Calculated properties

formula, case, theory, remark, adsorption energy before reaction (negative if bound) [eV], energy of the separated products relative to the separated reactants [eV], "reaction energy to the adsorbed product state, referenced to the separated reactants, before desorption [eV]", desorption energy of the volatile product [eV]
"Cl-covered Si(001)-2×1, strained by +3.0% in its plane", "reaction GeH4(g) + Cl* → H* + GeH3Cl(g) (exchange with a surface group; the two bonds swap partners) at a surface Si atom, 2.51 nm² cell", HSE06-D3(BJ)//r2SCAN+rVV10, not checked against measurements, -0.16, 0.29, 0.03, 0.26